According to DFT (r2SCAN), AgAuIn2S4 in P222_1 has a calculated smallest valence-to-conduction band gap at the same k-point of 0.165 eV.

According to PBEsol+D3(BJ), Au2HPSe4 in P1 (remark: doubtful: it includes the strain energy of another functional's geometry) has a formation energy per atom of 0.16 eV atom⁻¹.

At the DFT (PBEsol) level, Sc2NiAl4Ge2 in I4/mmm shows an average volume per atom of 16.7 Å³ per atom.

At the GW (G0W0@HSE06) level, CoSnF6 in I4/m (spins alternating (101) planes) (remark: doubtful: the cells may differ in a second way, such as a distortion that only some of them made, so their differences needn't come from the stated change) shows a calculated energy gap of 5.60 eV.

According to DFT (PBEsol), Eu2SiN2O2 in P-3m1 (at 2 GPa) has a relative change in volume ΔV/V0 of -1.903 %.

According to r²SCAN+rVV10, MgIrRuCoC in Pmmm has a DOS within ~0.2 eV of EF of 0.532 states/eV per atom.

At the DSH level, ScBiO4 in Cmmm (at 6 GPa) shows a calculated smallest valence-to-conduction band gap at the same k-point of 3.087 eV.

According to DFT (r2SCAN), In2Al4N3P3 in P3m1 (on the lattice of In2Al4N3As3) has a DOS within ~0.4 eV of EF of 0.044 states/eV per atom.

According to DFT (r2SCAN), Ca2Cu2AsSb in Pmmn has a calculated energy gap of 0.00 eV.

According to DFT (PBEsol), CrRh2 in Cm has an average volume per atom of 12.8 Å³ per atom.

According to DFT (PBEsol), HfTi2Cr2N5 in R3m (-1.2% biaxial strain in the (10-10) plane) has a magnetic moment per atom of 0.39 Bohr magnetons per atom.

According to r²SCAN+rVV10, HfWSeTe3 in Pm has an average volume per atom of 26.4 Å³ per atom.

According to hybrid DFT (HSE06), Ta7Ru in I4/mmm (remark: without LO-TO splitting) has a highest Γ-point phonon frequency of 193 cm-1.

According to hybrid DFT (HSE06), MgMnF6 in Fm-3m (spins up-down-up-down) has a largest atomic spin magnetic moment of 2.830 μB.

At the DFT (r2SCAN) level, Ga6P2AsSb3 in P3m1 shows an average volume per atom of 24.9 Å³ per atom.

At the PET-OMAD-S (machine-learned potential) level, Ga2Al3As5 in Cm (remark: without LO-TO splitting) shows a highest Γ-point phonon frequency of 356 cm-1.

According to hybrid DFT (HSE06), Ag3CuS2 in I4_1/a (-1.6% biaxial strain in the (001) plane) has a strong-absorption onset (α = 10 μm⁻¹) of 2.620 eV, an optical reflectivity at a wavelength of 589 nm of 28.71 %, a refractive index n (λ = 589 nm) of 3.300, a refractive index n (λ = 193 nm) of 1.987 and an extinction coefficient κ (λ = 193 nm) of 1.677.

According to MS-B86bl, TaMn2B4 in Immm has a magnetic moment per atom of 0.59 Bohr magnetons per atom.

According to PET-MAD-S 1.6 (machine-learned potential), MgCu3 in Pmmn has a frequency of the lowest Γ-point optical mode (negative values denote imaginary frequencies) of 99.84 cm-1.

According to MACE-MPA-0 (machine-learned potential), CoNi2Si4 in R-3m has a formation energy per atom of -0.36 eV atom⁻¹.

According to DFT-LDA, Ga2Al3NAs4 in R3m (remark: doubtful: it includes the strain energy of another functional's geometry) has a formation energy per atom of -0.45 eV atom⁻¹.

According to DFT (r2SCAN), Na2SnTe3 in Cmc2_1 (on the lattice of Ag2SnTe3) has a calculated energy gap of 0.85 eV.

At the DFT (PBEsol) level, Mn2Ni4PtPd in Pmmm (+0.75% biaxial strain in the (001) plane) shows a magnetic moment per atom of 1.17 Bohr magnetons per atom.

At the hybrid DFT (HSE06) level, HgMg2Zn2SeTe4 in Cm (-1% biaxial strain in the (010) plane) shows a calculated smallest valence-to-conduction band gap at the same k-point of 1.149 eV.